DFT results

[HSE] (11-20) intermetallic BaPtZnIn surface [R3m, no. 160], t_film = 9.0 Å (remark: doubtful): density of states within about 0.2 eV of the Fermi level = 0.498 states/eV per atom
[GGA-PBEsol] intermetallic Ta5TiWCo5 [Cm, no. 8] (remark: not the ground state): density = 13.88 g/cm³, mean distance to the nearest neighbour = 2.603 Å, lattice constant a = 14.30 Å, lattice constant b = 4.330 Å, lattice constant c = 6.117 Å, β of the conventional cell = 115.2 °
[HSE] La3Ru2Cu4 [C2/m], (001) surface, 8.0 Å film: density of states within about 0.2 eV of the Fermi level = 0.339 states/eV per atom
[r²SCAN] CaIrO4 (calcium iridium oxide) [P2_1/c, no. 14], (010) surface plane, t_film = 5.1 Å: ionization energy = 5.6 eV